Calculated properties

crystal  symmetry  functional  remark  net magnetization [μB per atom]
MnCu47Sn16  Cm  r²SCAN  the magnetic order is undecided  0.06
Nb2N3  Pnma, no. 62  revTPSS  -  0.00
Gd12Ta3AsO28  C2/m, no. 12  r²SCAN  the magnetic order is undecided  0.64
CuRuO4  I4_1md, no. 109  r²SCAN  -  0.00
Sr3MnTiO7  I4mm  r²SCAN+U  -  0.00
La5PTe4  I4/mmm  r²SCAN+rVV10  -  0.00
γ-TiAl  P4/mmm, no. 123  revTPSS  -  0.00
CaLa2CoO6  R-3, no. 148  r²SCAN  the magnetic order is undecided  0.10
Rb3GaO3  C2/m  r²SCAN  -  0.00
double perovskite Sr2CoNbO6  Fm-3m, no. 225  HSE  -  0.00
BaNi5Ge3  Cmcm, no. 63  r²SCAN  -  0.00
Rh2Al5  P63/mmc  r²SCAN  -  0.00
NH4Be2(BO3)F2  R3, no. 146  r²SCAN+rVV10  -  0.00
Li3SbS4  Pmn21  r²SCAN+rVV10  -  0.00
Ba3Nb4O12  Im-3m, no. 229  r²SCAN  -  0.00
CrPt2  Cmmm, no. 65  r²SCAN  -  0.00
Zr4SiTe2  I4/mcm, no. 140  r²SCAN  -  0.00
ScAgIn  P-62m, no. 189  r²SCAN  -  0.00
Li4Ti3Nb2V3O16  Cm  r²SCAN  the magnetic order is undecided  0.02
GeSi31O64  C2, no. 5  r²SCAN  -  0.00
CaCr4C4  I4/m, no. 87  r²SCAN  -  0.33
CaCd24Be7O32  Cm  HSE  -  0.00
AgB3O5  Pna2_1, no. 33  r²SCAN  -  0.00
Gd7LuNb8O32  C2, no. 5  r²SCAN  the magnetic order is undecided  0.15